Computed values

1. ordered Ge0.25Si0.75O2 (space group Cmmm, no. 65): PBEsol static k value 11.5
2. L10 NiFe, under an applied pressure of 3 GPa: PBEsol magnetization M 1.56 μ_B/atom [experiment: Fe0.5Ni0.5 (alloy, Fm-3m) at ambient pressure: saturation moment per atom 1.56 μB (single crystal, 300 K, disordered, volume magnetization)]
3. NiCu5 (space group C2/m, no. 12), biaxial ε∥ = -0.75%, (001) plane: LDA V/N 10.8 A^3/atom
4. WTiS3Se (space group P3m1, no. 156): PBE+D3(BJ) mass density 6.098 g/cm^3, ⟨dNN⟩ 2.430 Å, a-axis length 3.245 Å, c lattice constant 12.14 Å, mean Ti-site bond distance (CN = 6) 2.462 Å